Computed values

We ran DFT-HSE06 on GaAl$_2$Zn$_3$Ir$_6$ (space group Immm, no. 71) and found that its heat of formation is -0.68 eV per atom.